Task: estimate the MACE-MPA-0 (machine-learned potential) result for LaIrNi (Imma).
Answer: formation energy -0.58 eV per atom

Q: What does HSE give for AuAlO2 (Pna2_1)?
A: The formation energy is -1.68 eV per atom.

Q: What does BLYP give for Ti4TaRh3 (P4/mmm) (remark: doubtful: it includes the strain energy of another functional's geometry)?
A: The formation energy is -0.60 eV per atom.

Q: What does vdW-DF-cx give for Sc2Cd2C (R-3m) (remark: doubtful: it includes the strain energy of another functional's geometry)?
A: The formation energy is -0.44 eV per atom.

Task: estimate the r2SCAN+SOC result for V8Ir (I4/mmm).
Answer: formation energy -0.26 eV per atom

Q: What does rVV10 give for Sn2Pb3Se6 (C2) (remark: doubtful: it includes the strain energy of another functional's geometry)?
A: The formation energy is -0.43 eV per atom.

Q: What does BEEF-vdW give for SrCu2O2 (I4_1/amd)?
A: The formation energy is -1.46 eV per atom.

Q: What does HSE give for NaSr2AcTe4 (P2/m)?
A: The formation energy is -1.77 eV per atom.

Q: What does LAK give for Sn5S2Se2Te (R3m) (remark: doubtful: it includes the strain energy of another functional's geometry)?
A: The formation energy is -0.30 eV per atom.

Task: estimate the optB86b-vdW result for RuSn2 (I4/mcm).
Answer: formation energy -0.18 eV per atom

Task: estimate the RPA@r2SCAN result for Rh3Pt (Pm-3m).
Answer: formation energy -0.01 eV per atom

Q: What does r²SCAN give for Sr2PbS3 (P-3m1)?
A: The formation energy is -1.86 eV per atom.

Q: What does TM give for PtPbSeTe (Amm2) (remark: doubtful: it includes the strain energy of another functional's geometry)?
A: The formation energy is -0.14 eV per atom.

Task: estimate the LDA result for Rh2Au3 (I4/mmm) (remark: doubtful: it includes the strain energy of another functional's geometry).
Answer: formation energy 0.22 eV per atom

Q: What does AM05 give for Ca2RuNi2 (Immm)?
A: The formation energy is 0.04 eV per atom.

Task: estimate the PET-OMAD-S (machine-learned potential) result for In5P3As2 (I-4m2).
Answer: formation energy -0.20 eV per atom

Task: estimate the r2SCAN+rVV10 result for Ag2Ni3Zn (P4/mmm).
Answer: formation energy 0.14 eV per atom

Q: What does SevenNet-0 (machine-learned potential) give for YZnNiSn2 (I-4m2)?
A: The formation energy is -0.36 eV per atom.

Task: estimate the optB88-vdW result for Pt10InSn (C2/m) (remark: doubtful: it includes the strain energy of another functional's geometry).
Answer: formation energy -0.20 eV per atom

Q: What does PET-OMat-S (machine-learned potential) give for MnInSn (Pmmm)?
A: The formation energy is 0.10 eV per atom.

Q: What does r2SCAN+rVV10 give for Cs4In4PoTe3 (I4mm)?
A: The formation energy is -0.67 eV per atom.

Task: estimate the MACE-MPA-0 (machine-learned potential) result for Cd2HgZnSe4 (Pmm2).
Answer: formation energy -0.54 eV per atom

Q: What does TPSS give for Ag2AuTlTiS4 (P-42m)?
A: The formation energy is -0.46 eV per atom.

Q: What does SevenNet-l3i5 (machine-learned potential) give for MgZn7O8 (P3m1)?
A: The formation energy is -1.59 eV per atom.